Calculated properties

r²SCAN+rVV10, for the best-conducting or the mean polarisation predicts that Bi2La4O [#139] (remark: above a zero of ε1 at 1.53 eV that is too damped to count) has an energy of the lowest-lying plasmon mode for the most conducting or the mean polarization of 8.92 eV.
r²SCAN gives Tl2Cu2Zr3 [#139] a calculated energy gap of 0.00 eV.